tetragonal Be5S4Se (space group I-4m2) was studied in DFT-PBEsol, where its bulk modulus B_0 equals 93 GPa.
Within PET-MAD-S 1.6 (machine-learned potential), YSc2N3 (space group I4/mmm) is found to have a bulk modulus B_0 of 167 GPa.